According to DFT (r2SCAN), AlN:Si (P63mc, [Si] = 3.0×10²¹ cm⁻³, 6.25% of Al sites) (periodic array of neutral dopants, at the undoped r2SCAN lattice, site symmetry 3m) (remark: not checked against measurements; another form is close in energy, and other methods may prefer it) has a mean NN distance dNN of Si of 1.763 Å, a distance from Si to its closest neighboring atom of 1.749 Å, a maximum nearest-neighbour distance of Si of 1.803 Å, a shift of Si away from its nominal lattice site of 0.02 Å, a mean NN distance dNN of the replaced atom (undoped host) of 1.891 Å and an average linear lattice strain if the cell were allowed to relax of -0.014 %.